crystal	case	theory	remark	d_TS(Ru-C), breaking bond [Å]	rigid-slab imaginary frequency at the first-order saddle point, given as a positive number [1/cm]	transition-state net Bader charge of the adsorbate [e]	ZPE correction to E_a,fwd [eV]
reaction Ru(dmbd)(CO)3* → Ru(dmbd)(CO)2* + CO* on Ru(10-15)	dmbd: 2,3-dimethylbutadiene	rev-vdW-DF2	it probably has a faster way to split	2.47	170	-1.35	-0.08